Computed values

| Compound | Symmetry | Case | Theory | Remark | Result | measured |
|---|---|---|---|---|---|---|
| (110)-oriented tetragonal Ga4HfV2 surface | I4/mmm | Ga termination above 2 V | r2SCAN meta-GGA | - | work function φ 4.9 eV | - |
| (100)-oriented perovskite IrO3Sr surface | - | half a layer of Ir2O2 termination above Sr, 2 O, 2 O, Sr and Ir2O2 | r2SCAN meta-GGA | - | direction-averaged surface stress (tensile positive) 0.6 N/m | - |
| zinc-blende GaAs | F-43m | interstitial As | r²SCAN with HSE06 band edges | - | no. of unpaired e⁻ (charge +2) 1; no. of unpaired e⁻ (charge +1) 0.00; no. of unpaired e⁻ (charge 0) 1; no. of unpaired e⁻ (charge -1) 0.00 | - |
| rhombohedral RhS8Sb3 | R-3m | - | r²SCAN+rVV10 | - | layer strain upon isolation from the bulk -0.2 %; bulk interlayer spacing 5.79 angstrom; distance of closest approach between atoms of different layers 3.43 angstrom | - |
| (101)-oriented tetragonal Cr2Ge2Th surface | I4/mmm | Ge termination above Cr | r2SCAN meta-GGA | - | site-projected magnetic moment of the outermost Cr atoms 3.33 Bohr magnetons | - |
| ZnIn2Se2Te2 | I-4 | chemically disordered alloy | r²SCAN+rVV10 | - | alloy formation energy relative to the end members 13.3 meV/atom; enthalpic interaction parameter 0.093 eV per shared site; ρ 5.58 g/cm^3; volume in excess of the Vegard's law prediction 0.5 % | - |
| Co4N | Pm-3m | - | r2SCAN meta-GGA | - | mean atomic volume 10 Å³/atom | - |
| orthorhombic SeTi | Pnma | - | r2SCAN meta-GGA | - | formation energy from the elements -1.3 eV/atom | SeTi (phase not stated): formation enthalpy = -222 kJ/mol, or -1.15 eV/atom (298.15 K, provisional value, uncertainty 42 kJ/mol, phase homogeneity range uncertain, calorimetry) |
| (110)-oriented tetragonal Co4NiSc5 surface | P4/mmm | Co4NiSc5 termination above Co4NiSc5 | r2SCAN meta-GGA | - | site-projected magnetic moment of the outermost Sc atoms 0.33 Bohr magnetons; site-projected magnetic moment of the outermost Co atoms 1.42 Bohr magnetons | - |
| (331)-oriented vacancy-ordered double perovskite Cl6Cs2Te surface | - | 2 Cl (out of CsCl3) termination above CsCl (out of CsCl3) and Te, from the bulk band edges | r²SCAN+rVV10 | - | electron affinity 3.8 eV | - |
| V3AlC2 | P63/mmc | - | r2SCAN meta-GGA | - | mean atomic volume 11 Å³/atom | - |
| Sr4Ta2O9 | P63/m | interstitial Sr | r²SCAN with HSE06 band edges | further charges may be stable | (1+/2+) CTL above the VBM 3.81 eV; (1+/2+) CTL below the CBM 2.07 eV | - |
| tetragonal SSeZn2 | P-4m2 | - | r2SCAN meta-GGA | - | shortest Zn–S distance 2.35 angstrom; shortest Zn–Se distance 2.44 angstrom | - |
| (100)-oriented monoclinic CuGa2Y2 surface | C2/m | Cu termination above Y | r2SCAN meta-GGA | - | work function φ 3.3 eV | - |
| (103)-oriented tetragonal Pd2Si2Sr surface | I4/mmm | Pd termination above Si | r2SCAN meta-GGA | - | surface formation energy 0.9 J/m2 | - |
| monoclinic Al4O8Si | C2/m | Si_i defect | r²SCAN with HSE06 band edges | - | emission bandwidth at 300 K for hole capture by a center of charge -1 0.83 eV | - |